Computed values

rhombohedral Hf$_{2}$Mo$_{3}$Cr (R$\bar{3}$m, rhombohedral), neutral missing Mo atom, 24-site supercell by DFT-PBEsol → DOS within ~0.4 eV of E$_{F}$ 0.872 states/eV per atom
LaNiCu11 (P-1), neutral Cu vacancy (next to 9 Cu, 2 La and 1 Ni), 26-atom cell by HSE03 → DOS within ~0.4 eV of E$_{F}$ 0.303 states/eV per atom
Ba6NiCu (P-31c), Au substituting for Ni, 1 in 4 by DFT-r2SCAN → DOS within ~0.4 eV of E$_{F}$ 0.967 states/eV per atom
cubic PuPt$_{2}$ (Fd$\bar{3}$m, cubic) by DFT (LDA) → DOS within ~0.4 eV of E$_{F}$ 2.242 states/eV per atom, degree of spin polarisation around E$_{F}$ 80.16 %, largest atomic spin magnetic moment 4.925 μB
cubic Nb$_{6}$PtAl (Pm$\bar{3}$, cubic) by OFR2 → DOS within ~0.4 eV of E$_{F}$ 1.175 states/eV per atom
trigonal Ti$_{6}$CN (P$\bar{3}$1c, trigonal) by r2SCAN+rVV10 → DOS within ~0.4 eV of E$_{F}$ 0.835 states/eV per atom
Sc3Te (Cmcm) by HISS+SOC → DOS within ~0.4 eV of E$_{F}$ 0.768 states/eV per atom
orthorhombic MgCrFe$_{2}$B$_{4}$ (Pmmm, orthorhombic), B-site C (3-fold site), 1 out of 16 by DFT-PBEsol → DOS within ~0.4 eV of E$_{F}$ 0.499 states/eV per atom, degree of spin polarisation around E$_{F}$ -4.66 %, M$_{tot}$ per cell 8.241 μB, largest atomic spin magnetic moment 1.096 μB
hexagonal PtCuZn$_{3}$Sn$_{2}$ (P6$_{3}$/mmc, hexagonal), Sn-site Bi, 1 out of 12 by BEEF-vdW → DOS within ~0.4 eV of E$_{F}$ 0.282 states/eV per atom
PtPdV6SiGe3 (Pm) by HISS → DOS within ~0.4 eV of E$_{F}$ 0.360 states/eV per atom
monoclinic Ta$_{24}$MoW$_{11}$ (Cm, monoclinic) by DFT-r2SCAN → DOS within ~0.4 eV of E$_{F}$ 0.921 states/eV per atom
Sr2Au6Ge3 (P31m), neutral Sr vacancy, 33-atom cell by r2SCAN+SOC → DOS within ~0.4 eV of E$_{F}$ 0.389 states/eV per atom
rock salt ZrN, neutral H interstitial defect, 32-site supercell by DFT-r2SCAN → DOS within ~0.4 eV of E$_{F}$ 0.300 states/eV per atom
hexagonal Zr$_{3}$Ti$_{3}$GaBiSb (P$\bar{6}$, hexagonal) by TM → DOS within ~0.4 eV of E$_{F}$ 0.573 states/eV per atom
cubic Pd$_{7}$Au (Fm$\bar{3}$m, cubic) by DFT (LDA) → DOS within ~0.4 eV of E$_{F}$ 1.580 states/eV per atom
Ni3Sn-type Ti$_{3}$In by TM → DOS within ~0.4 eV of E$_{F}$ 1.229 states/eV per atom